DFT results

Crystal & Method & G0W0 band narrowing at the Fermi level (r2SCAN starting point) [%] & Occupied band width W$_{occ}$ (G0W0 starting from r²SCAN) [eV] & Quasiparticle renormalization factor Z at E$_F$ from G₀W₀ on top of r²SCAN \\
\hline
WC-type HfS & G0W0@r²SCAN & -6 & 3.33 & 0.731 \\